r2SCAN run on Ta2Ru3Pt3 (Pmmm) finished: absorption cross section per particle volume (C_abs/V) for a small sphere immersed in water, 400 to 700 nm = 6.6 μm²/μm³, absorption cross section per particle volume (C_abs/V) for a small sphere immersed in water, 700 to 1350 nm = 3.3 μm²/μm³